a-HfO2 slab with 6.7 surface OH per nm², reaction Hf(NMe2)4 → HfC8H24N4(H)* (in which the surface's O-H bond parts, with what it took from the surface in brackets; Hf(NMe2)4 = tetrakis(dimethylamido)hafnium) at a full inhibitor layer of p-toluidine (bound by toluidine + OH* → C7H8N* + H2O; 4.2 per nm²), less one molecule per cell,, 1.19 nm² cell, gas at 10 Pa
functional: transition-state theory on HSE06-D3(BJ)//r²SCAN+rVV10
remark: not checked against measurements; one patch of a glass that a learned potential made; with estimated vibrations
Arrhenius activation energy of the reaction from the adsorbed state at 250 °C: 0.69 eV
log10 of the surface reaction rate constant relative to the adsorbed state, k in s⁻¹, T = 250 °C: 2.4
log10 of the reverse rate constant in s⁻¹ at 250 °C: 10.4
log10 of the site-normalized forward reaction rate in s⁻¹ at 250 °C, treating the reaction as irreversible: -4.9

O-precovered W(110) (θ = 0.5 ML, threefold hollows, 2×1 structure), reaction MoOCl4 → MoOCl3* + Cl*, 1.13 nm² cell
functional: RPBE//r²SCAN+rVV10
remark: r2SCAN+rVV10 missed its lab check on barriers; a structure isn't fully relaxed
transition-state energy relative to the separated reactants: -0.16 eV

Si(100)-(2×1):NH2,H (one pair per dimer, NH2 confined to one side of the dimer row), reaction N-H* + RuO4 → N-RuO3(OH)*, 1.18 nm² cell
functional: r²SCAN+rVV10
dTS(H–O) of the bond formed in the reaction: 1.12 Å
dTS(Ru–N) of the bond formed in the reaction: 2.51 Å
N–H separation at the saddle point for the bond that breaks: 1.39 Å
lower limit of the transition-state imaginary frequency: 923 cm-1

bare Ru(10-10) surface, bis(ethylcyclopentadienyl)ruthenium adsorbed on a full inhibitor layer of (dimethylamino)trimethylsilane (bound by SiMe3(NMe2) → SiC5H14N* + ½ H2; 2.2 per nm²), 0.92 nm² cell, gas at 10 Pa
functional: transition-state theory on optB88-vdW//r²SCAN+rVV10
remark: not checked against measurements; its electronic state is in doubt; r2SCAN+rVV10's magnetism here may be an artefact; with estimated vibrations
log10 of the equilibrium fractional coverage of the molecular (non-dissociated) precursor state at 250 °C, ignoring its reactions: -2.3

clean TiN (100) facet, reaction Ru(chd)(CO)3 → Ru(chd)(CO)2* + CO* (Ru(chd)(CO)3 = tricarbonyl(1,3-cyclohexadiene)ruthenium) at a full inhibitor layer of 3-hexyne (bound by hexyne → C6H9* + ½ H2; 2.8 per nm²), 1.78 nm² cell
functional: rev-vdW-DF2//r²SCAN+rVV10
remark: not checked against measurements; from a constrained structure, not a true saddle
transition-state energy relative to the separated reactants: 0.95 eV
activation barrier from the adsorbed state: 1.30 eV
inhibitor-induced shift in transition-state energy (inhibited minus uninhibited surface, each at its best site): 1.41 eV

amorphous SiO2 with 4.1 OH per nm², reaction O-H* + MoO2Cl2 → O-MoO2Cl* + HCl at a full inhibitor layer of benzoic acid (bound by PhCOOH + OH* → C7H5O2* + H2O; 3.4 per nm²), less one molecule per cell,, 1.45 nm² cell
functional: HSE06-D3(BJ)//r²SCAN+rVV10
remark: not checked against measurements; one patch of a glass that a learned potential made; the slab has a lower form
transition-state energy relative to the separated reactants: 0.07 eV
activation barrier from the adsorbed state: 1.14 eV
ΔE_rxn (separated reactants → adsorbed products): -0.08 eV
reaction energy between isolated reactants and isolated products: -0.06 eV

bare Cu(111), reaction HfCp(NMe2)3 → C11H22HfN3* + H* (by C-H scission; HfCp(NMe2)3 = (cyclopentadienyl)tris(dimethylamido)hafnium) at a full inhibitor layer of thiophene (bound by thiophene → C4H3S* + ½ H2; 4.7 per nm²), less one molecule per cell,, 1.48 nm² cell
functional: rev-vdW-DF2//r²SCAN+rVV10
remark: not checked against measurements; a product has no bond to the surface, and might desorb
ΔE_rxn (separated reactants → adsorbed products): 0.19 eV

adsorbate-free amorphous Al2O3, tricarbonyl(trimethylenemethane)ruthenium adsorbed on a full inhibitor layer of aniline (bound by aniline → C6H6N* + H*; 2.7 per nm²), 1.11 nm² cell
functional: transition-state theory on optB88-vdW//r²SCAN+rVV10
remark: not checked against measurements; one patch of a glass that a learned potential made; with estimated vibrations
activation energy for molecular desorption from the Arrhenius equation at 250 °C: 1.12 eV
base-10 logarithm of the rate constant for desorption of the intact molecule in s⁻¹ at 150 °C: 4.2
base-10 logarithm of the rate constant for desorption of the intact molecule in s⁻¹ at 250 °C: 6.8
base-10 logarithm of the rate constant for desorption of the intact molecule in s⁻¹ at 350 °C: 8.5